DFT results

Formula	Space group	System	expt.	Theory	Remark	Result
triclinic UTaO₅F	P1̄, triclinic	orbitals: F O Ta U	-	r²SCAN+rVV10	-	share of U f at the bottom of a free layer's empty states 85 %
CaLu2Se4	R-3m	-	-	HSE06+D3	-	calculated E_g 2.21 eV
rhombohedral Hf₄CS	R3m, rhombohedral	(0001) slab	-	r²SCAN	-	surface energy γ 1.61 J m-2
SrCdSnS4	I-4	-	-	r²SCAN	-	volume 26.4 Å^3/atom
LaPdSb	P63mc	-	-	PBEsol	-	enthalpy of formation -1.14 eV/atom
hexagonal HfZr₂	P6/mmm, hexagonal	-	-	r²SCAN	-	total magnetic moment per atom 0.00 μB/atom
tetragonal UOSe	P4/nmm, tetragonal	-	-	the free ion's multiplets	-	μ_eff (free f ion, 300 K) 3.7 μB
In2O3: In2O3 with 4 F added and 1 O removed, in charge state −1, structure 728cf0	-	-	-	our DFT code (PBEsol)	-	energy difference ΔE with respect to the starting configuration 0.09 eV
tetragonal AgMg₂InTe₄	I4̄2m, tetragonal	-	-	HSE06	-	calculated E_g 2.01 eV
Ge2TeSeS2	C2	(110) surface	-	r²SCAN+rVV10	-	surface energy γ 0.50 J m-2
Y2GeI2	R-3m	-	-	r²SCAN+rVV10	-	density 5.16 g/cm^3; decomposition energy (negative if stable) -57 meV/atom; E_coh per atom 4.58 eV/atom
CrB-type ZrAl	Cmcm, orthorhombic	(130) slab	-	r²SCAN	-	E_vac − E_F 4.09 eV
rhombohedral BiTeI₆	R3, rhombohedral	-	-	rev-vdW-DF2	-	maximum on-site magnetic moment 0.36 μB; saturation magnetic polarisation J_s 0.03 T; unsigned degree of spin polarisation at E_F 71 %; E(lowest non-FM order) − E(FM) 14 meV per magnetic atom
GaSb doped to 10^17.3 cm⁻³ with zinc, grown at 700 °C in 10^−1 bar of hydrogen with the anion chemical potential a fraction 0.5 of the way from the anion-poor to the anion-rich limit, and subsequently annealed at 700 °C	-	-	-	VASP (PBEsol with hybrid band edges)	-	log₁₀ of the hole density in cm⁻³ 18.52; acceptor energy level 0.0107 eV; base-10 logarithm of the compensating charge per cubic centimeter 15.44; chemical potential excess over saturation -1.01 eV
AlH3	Fd-3m	-	AlH3 (R-3c): density = 1.48 g/cm³, cohesive energy = 2.67 eV per atom	r²SCAN	-	density 1.09 g/cm^3; decomposition energy (negative if stable) 10 meV/atom; E_coh per atom 2.71 eV/atom
3C-SiC	F4̄3m, cubic	(331) slab	SiC (hexagonal, P63mc): mean surface energy = 3 J/m²	r²SCAN+rVV10	may be polar	surface energy γ 3.96 J m-2
rhombohedral PbMgCl₆	R3, rhombohedral	-	-	r²SCAN+rVV10	-	density 3.54 g/cm^3; E_coh per atom 2.99 eV/atom
cubic NaLiPtGa	F4̄3m, cubic	-	-	r²SCAN+rVV10	-	total magnetic moment per atom 0.00 μB/atom
YRu2Si2	I4/mmm	-	-	r²SCAN	-	density 6.97 g/cm^3; decomposition energy (negative if stable) -170 meV/atom; E_coh per atom 6.18 eV/atom; DOS(E_F) 0.43 per eV per atom
orthorhombic CsSr₄Ge₅	Cmcm, orthorhombic	(010) slab	-	PBE	-	E_vac − E_F 1.28 eV
orthorhombic GaGe₁₄VO₃₂	Cmmm, orthorhombic	-	-	r²SCAN+rVV10	-	incompressibility 255 GPa
trigonal Mg₂Rh₃Ge	P3̄m1, trigonal	-	-	PBEsol	-	density 8.54 g/cm^3; DOS(E_F) 0.23 per eV per atom
Pt₃Ge-coated rhenium (0001) at 250 °C under a strain of −1.5%	-	-	-	VASP (RPBE)	-	lowest energy of exchange with the subsurface layer 1.00 eV; adsorption energy per adsorbed CO -0.777 eV; frequency of the M–CO stretching mode for atop-bound CO 411 1/cm; C–O stretching frequency of atop CO 2066 1/cm
LaHfIr2	Cmcm	no spin	-	r²SCAN+rVV10	-	volume 20.5 Å^3/atom
Zn-doped GaAs (10^19.7 cm⁻³) grown at 1000 °C with an anion share of 0.6	-	-	-	VASP (PBEsol with hybrid band edges)	-	log₁₀ of the hole density in cm⁻³ 19.70; chemical potential excess over saturation -0.336 eV
hexagonal Ra₂ScGaO₅	P6̄m2, hexagonal	-	-	r²SCAN	-	calculated smallest direct gap 2.48 eV
monoclinic Cu₂HfI₆	C2, monoclinic	-	-	r²SCAN+rVV10	-	calculated E_g 1.24 eV
rhombohedral Ti₃Ta₂Ag₂C₃	R3m, rhombohedral	-	-	r²SCAN	-	enthalpy of formation -0.64 eV/atom
tetragonal Hg₅In₅Sb₆Te₄	P4̄m2, tetragonal	-	-	PBE	-	density 6.39 g/cm^3; decomposition energy (negative if stable) 39 meV/atom; E_coh per atom 2.02 eV/atom; DOS(E_F) 0.27 per eV per atom
monoclinic Na₂SnTeO₆	P2₁/c, monoclinic	-	-	r²SCAN+rVV10	-	total magnetic moment per atom 0.00 μB/atom
Nb-doped MoS₂ (10^19 cm⁻³) grown at 475 °C with an anion share of 0.1	-	-	-	VASP (PBEsol with hybrid band edges)	in holes, at the solubility limit	log₁₀ of the upper limit on doping in cm⁻³ 17.67
orthorhombic HfZr	Pmma, orthorhombic	(100) slab	-	r²SCAN+rVV10	-	E_vac − E_F 4.43 eV